Calculated properties

RbPrTe4 (P4/nbm), (101) surface, ending in Te over Te / r2SCAN+rVV10 (remark: 4f levels left out) / tensile surface stress averaged over directions: 0.6 N/m
orthorhombic ordered GeTe$_{0.5}$Se$_{0.5}$ (110) surface (Pmc2$_{1}$, no. 26), Ge$_{2}$TeSe-terminated, with Ge$_{2}$TeSe beneath / r2SCAN+rVV10 / tensile surface stress averaged over directions: -0.1 N/m
tetragonal CaIr$_{2}$Ge$_{2}$ (103) surface (I4/mmm, no. 139), Ir-terminated, with Ge beneath / r2SCAN / tensile surface stress averaged over directions: -0.3 N/m
tetragonal Li$_{2}$AuSn$_{2}$ (101) surface (I4$_{1}$/amd, no. 141), Li-terminated, with Au beneath / r2SCAN / tensile surface stress averaged over directions: 0.4 N/m
orthorhombic Zr$_{3}$WN$_{6}$ (110) surface (Cmc2$_{1}$, no. 36), N-terminated, with ZrN beneath / r2SCAN / tensile surface stress averaged over directions: 1.2 N/m
triclinic C$_{14}$H$_{28}$CoN$_{2}$O$_{12}$ (011) surface (P$\bar{1}$, no. 2), HO$_{2}$-terminated, with H beneath / r2SCAN+U+rVV10 / tensile surface stress averaged over directions: 0.2 N/m
cubic perovskite CsYbF3 (Pm-3m), (110) surface, ending in half a plane of F over CsYbF / r2SCAN / tensile surface stress averaged over directions: 0.4 N/m
CdI2-type TiCl$_{2}$ (11$\bar{2}$1) surface, terminated by a half layer of Cl, with a half layer of Ti, a half layer of Cl and Cl beneath / r2SCAN+U+rVV10 / tensile surface stress averaged over directions: 0.0 N/m
cubic Nb$_{6}$RuPd (111) surface (Pm$\bar{3}$, no. 200), terminated by a half layer of Pd, with 3 Nb beneath / r2SCAN / tensile surface stress averaged over directions: 3.3 N/m
tetragonal Rh$_{2}$MnSb (001) surface, terminated by a half layer of MnSb, with 2 Rh beneath / r2SCAN / tensile surface stress averaged over directions: -0.2 N/m
orthorhombic Ni$_{2}$Si (210) surface, NiSi-terminated, with Ni beneath / r2SCAN / tensile surface stress averaged over directions: 3.5 N/m
Sc7Ga3N2 (Cmmm), (110) surface, ending in half a plane of Ga over Sc and Ga / r2SCAN / tensile surface stress averaged over directions: 1.5 N/m
monoclinic AuSnAs (001) surface (C2, no. 5), Sn-terminated, with Au beneath / r2SCAN+rVV10 / tensile surface stress averaged over directions: 0.5 N/m
orthorhombic Fe$_{3}$B$_{4}$ (011) surface (Immm, no. 71), terminated by a half layer of Fe, with B beneath / r2SCAN / tensile surface stress averaged over directions: 1.9 N/m
Tb3Tl5 (Cmcm), (111) surface, ending in Tb over Tb and 2 Tl / r2SCAN / tensile surface stress averaged over directions: 1.2 N/m
tetragonal LaMgSi$_{2}$ (116) surface (I4$_{1}$/amd, no. 141), Si-terminated, with Si and La beneath / r2SCAN / tensile surface stress averaged over directions: 1.3 N/m
monoclinic K$_{3}$FeO$_{3}$ (001) surface (C2/m, no. 12), terminated by a half layer of K, with K beneath / r2SCAN+U (remark: The ionisation energy lies outside the usual range, so it may be wrong) / tensile surface stress averaged over directions: 0.1 N/m
CaNiGe (P4/nmm), (001) surface, ending in Ca over Ge / r2SCAN / tensile surface stress averaged over directions: 0.8 N/m
Ta5Mn (P4/mmm), (100) surface, ending in half a plane of Ta over Ta2Mn / r2SCAN / tensile surface stress averaged over directions: 3.4 N/m
tetragonal CuBe$_{2}$GaS$_{4}$ (101) surface (I$\bar{4}$2m, no. 121), terminated by a half layer of Cu, with S beneath / r2SCAN / tensile surface stress averaged over directions: -0.2 N/m
monoclinic La$_{6}$As$_{3}$PS$_{2}$ (001) surface (C2/m, no. 12), terminated by a half layer of As, with La and S beneath / r2SCAN+rVV10 / tensile surface stress averaged over directions: 0.2 N/m
orthorhombic SmPdAl (001) surface (Pnma, no. 62), Sm-terminated, with Pd beneath / r2SCAN / tensile surface stress averaged over directions: 2.5 N/m
UPd2Ga (Pnma), (100) surface, ending in U over Ga / r2SCAN / tensile surface stress averaged over directions: 1.2 N/m
monoclinic NiP$_{2}$ (100) surface, P-terminated, with Ni beneath / r2SCAN / tensile surface stress averaged over directions: -0.4 N/m